DFT results

1. orthorhombic Sc2Mn2Ni3Rh (No. 69): SevenNet-l3i5 (machine-learned potential) (remark: without LO-TO splitting) top optical phonon 294 cm-1
2. RbCuS (P63/mmc): DFT-r2SCAN (remark: without LO-TO splitting) top optical phonon 234 cm-1
3. monoclinic In3AsS2Se4 (No. 8): HSE06+D3(BJ) volume 22.7 Å³/atom
4. WMo3S8 (P-6m2): r²SCAN+D3(BJ) (remark: doubtful) mean electron mass 0.64 m_e
5. cubic Hf3MoCN3 (No. 221): DFT-r2SCAN energy of formation -1.33 eV/atom
6. Cs2CaH2F2 (I4/mmm), at 2 GPa: BEEF-vdW (remark: without LO-TO splitting) top optical phonon 960 cm-1
7. trigonal V2TiS5Te (No. 156): SOGGA (remark: doubtful: it includes the strain energy of another functional's geometry) energy of formation -0.90 eV/atom
8. RbGaH (R-3m): DFT-r2SCAN volume 24.0 Å³/atom